First-principles data

Crystal  Case  Functional  Remark  Contribution of layer 5 from the bottom to the conduction band minimum [%]  Contribution of layer 6 from the bottom to the conduction band minimum [%]
6-layer stack of WSe2 in AbA BcB CaC AbA CaC AbA stacking  stacking order: bottom → top, anions: uppercase  r2SCAN+rVV10  not checked against measurements  7  2